With r2SCAN+rVV10, we obtain for the band of the Hf-Cl stretch of Cl bonded to Hf (one mode per cell) at the reacting site after the step Zn-O-H* + HfCl4 → Zn-O-HfCl3* + HCl (earlier: ZnMe2 binds at O-H and loses Me as CH4, then H2O replaces the grafted group's Me with OH, releasing CH4) on (101)-oriented alpha-cristobalite SiO2 with 4.9 Q3 Si-OH surface sites per nm² (computational cell 1.6 nm² in area) (remark: the product may have lower forms) a mean bond length ⟨r⟩ of the stretching bonds of 2.362 Å and an interatomic force constant along the bond axis, from the Cartesian Hessian of 13.0 eV/Å².
With rev-vdW-DF2, we obtain for the band of the N-H stretch of weakly hydrogen-bonded NH bonded to Ru and Si (one mode per cell) at the reacting site after the step N-H* + RuCp2 → N-Ru(C5H5)* + CpH on β-Si3N4(0001) (NH2: 6.0 nm⁻², NH: 6.0 nm⁻²) (computational cell 1.5 nm² in area) (remark: the product may have lower forms) a mean bond length ⟨r⟩ of the stretching bonds of 1.021 Å.
With r2SCAN+rVV10, we obtain for the band of the Si-N stretch of NH2 bonded to Si (one mode per cell) at the reacting site after the step NH3(g) → NH2* + H* (at the two atoms of one dimer (bare Si and bare Si)) on clean Si(001)-2×1 (2.4 nm² cell) (remark: the product may have lower forms) a mean bond length ⟨r⟩ of the stretching bonds of 1.719 Å and an interatomic force constant along the bond axis, from the Cartesian Hessian of 22.6 eV/Å².